formula; case; method; remark; ¹¹⁵In quadrupolar coupling constant C_Q [MHz]
low-density amorphous InGaZnO₄ (4.75 g/cm³); In atom (bonded to 5 O at 2.08 to 2.26 Å), defect-free, melt-quenched sample 7; r2SCAN with semicore states; "such values missed their lab check, which had only other elements; a learned potential made the glass"; 244